Computed values

Compound; Case; Theory; Remark; Lowest-energy charge state with the Fermi level at the Al₀.₂₅Ga₀.₇₅N valence band edge [e]; Stable charge state at the CBM of Al₀.₂₅Ga₀.₇₅N [e]
an N vacancy near the interface of SiO2 on the polar faces of Al0.25Ga0.75N; 5.9 Å into the Al0.25Ga0.75N from interface 2, the N face, (000-1), of Al0.25Ga0.75N against SiO2, at a site bonded to 2 Al + 2 Ga; TASK; "one site in one model; shallow levels aren't counted"; 3; -1
(V_N + F) near the interface of Al₀.₂₅Ga₀.₇₅N(0001) with overlying Al₂O₃; distance from interface 1 1.5 Å, within Al₀.₂₅Ga₀.₇₅N, (0001) Ga-face in contact with Al₂O₃; HSE; "one site in one model; shallow levels aren't counted"; 2; 0.00
Ga vacancy near the Si₃N₄/Al₀.₂₅Ga₀.₇₅N interface, polar faces; 5.8 Å into the Al₀.₂₅Ga₀.₇₅N from interface 1, the metal face, (0001), of Al₀.₂₅Ga₀.₇₅N against Si₃N₄, site bonded to 4 N; TASK; "one site in one model; shallow levels aren't counted; the defect moves or rebonds away from this site"; 3; -3